{"formula": "LiGaVO4", "sg": "C2/m, no. 12", "xc": "DFT-HSE06", "calculated E_gap [eV]": 2.6}
{"formula": "V4Co2N", "sg": "Fd-3m, no. 227", "xc": "DFT-r2SCAN", "magnetic moment per atom [μ_B/atom]": 0.5}
{"formula": "Ca3Rh2Au", "sg": "P4/mmm, no. 123", "xc": "DFT-r2SCAN", "L*": 82, "color coordinate a*": 1, "b*": 2, "chroma C*": 2}
{"formula": "YI2", "sg": "R3m", "xc": "DFT-HSE06", "magnitude of the largest Y magnetic moment within atomic spheres [Bohr magnetons]": 0.37}